compound & system & theory & result \\
\hline
the first transition state in the aqueous cleavage of the Si-Si bond of SiH2(SiH3)-SiH3 (a cluster model of silicon) by F⁻ & 4 further explicit waters, etchant at 1 mol/L, associative path; at this point: Si-F forms & ωB97M-V/SMD//B3LYP-D4 & Wiberg bond index of the Si–Si bond to the leaving group 0.91; intrinsic atomic orbital (IAO) charge on the Si center 0.37 e; IAO partial charge of the leaving silicon atom 0.27 e; WBI of the forming Si–F bond 0.15 \\
third transition state in the aqueous oxidation of the Si-Si bond of Si(OH)3-SiH(SiH3)2 (a cluster model of silicon) by peracetic acid & 3 further explicit waters, etchant at 1 mol/L, multistep oxidation; at this point: Si-O forms, Si-Si breaks, O-O breaks and H transfer & ωB97M-V/SMD//B3LYP-D4 & Wiberg bond index of the Si–Si bond to the leaving group 0.68; intrinsic atomic orbital (IAO) charge on the Si center 1.61 e; IAO partial charge of the leaving silicon atom -0.03 e \\
the first transition state in the aqueous oxidation of the Si-Si bond of SiH(OH)2-SiH3 (a cluster model of silicon) by ClO⁻ & 3 further explicit waters, etchant at 1 mol/L, multistep oxidation; at this point: Si-O forms & ωB97M-V/SMD//B3LYP-D4 & Wiberg bond index of the Si–Si bond to the leaving group 0.92; intrinsic atomic orbital (IAO) charge on the Si center 1.25 e; IAO partial charge of the leaving silicon atom 0.29 e; WBI of the forming Si–O bond 0.07 \\